Calculated properties

Within a learned potential, on a structure that the potential relaxed and DFT didn't, Y7Sc4ReN12 (P3m1) is found to have a V_MLIP (MLIP-relaxed geometry, not DFT-relaxed) of 12.85 A^3/atom, a MLFF formation energy E_form of the MLFF-optimised structure without DFT re-optimisation of -1.735 eV/atom and a MLIP energy above competing phases (MLIP-relaxed structure, no DFT relaxation) of 103 meV per atom. Within r2SCAN+rVV10, CsNaLi6Si8O20 (P1) (no spin) is found to have a formation energy per atom of -2.81 eV/atom. Co2GeSe (Pmn21) was studied in r2SCAN+rVV10, where its K_0 equals 123 GPa. Within r2SCAN+rVV10, Lu2SeS2 (C2/c) is found to have a G of 32 GPa and a Young's modulus of elasticity of 85 GPa. Within HSE06+D3, Sr19Ga2Sn19O40 (C2) is found to have a cell volume per atom of 19.4 A^3/atom. Zr2Fe2GeSi (Pmc21) was studied in r2SCAN, where its mean formation energy of a set of vacancies equals 2.34 eV. Within r2SCAN, VRu3Ir3 (P63/m) is found to have a mean formation energy of a set of vacancies of 2.78 eV. a SrY2Al2Ge2Te3(13-1) slab (Cm) was studied in r2SCAN+rVV10, where its surface formation energy equals 0.70 J m-2.